First-principles data

cassiterite (SnO<sub>2</sub>), point defect Os<sub>Sn</sub>, charge +3, spin 1/2, about D2h symmetry, nucleus: Os with 6 O at 1.85 to 1.89 Å, part of the defect and with the most spin
functional: HSE06
remark: transition-metal guests' couplings missed their lab check; the orbital term is left out, and may be large; the isotropic part lacks core polarization; in a test radical the isotropic part was over 25% off the all-electron value
¹⁸⁹Os anisotropic hyperfine parameter b (A<sub>∥</sub> = a + 2b): -75.4 MHz

monoclinic HfO<sub>2</sub> (space group P2<sub>1</sub>/c), point defect Os<sub>Hf</sub>, charge -1, spin 1/2, about C1 symmetry, nucleus: Os with 6 O at 2.01 to 2.21 Å, part of the defect and with the most spin
functional: HSE06
remark: transition-metal guests' couplings missed their lab check; the orbital term is left out, and may be large; the isotropic part lacks core polarization; in a test radical the isotropic part was over 25% off the all-electron value
¹⁸⁹Os anisotropic hyperfine parameter b (A<sub>∥</sub> = a + 2b): 68.7 MHz

sapphire (Al<sub>2</sub>O<sub>3</sub>), point defect Os<sub>Al</sub>, charge +3, spin 1, about C1 symmetry, nucleus: Os with 6 O at 1.83 to 1.96 Å, part of the defect and with the most spin
functional: DD-PBE0 on HSE06 geometries
remark: transition-metal guests' couplings missed their lab check; the orbital term is left out, and may be large; the isotropic part lacks core polarization
¹⁸⁹Os anisotropic hyperfine parameter b (A<sub>∥</sub> = a + 2b): 37.2 MHz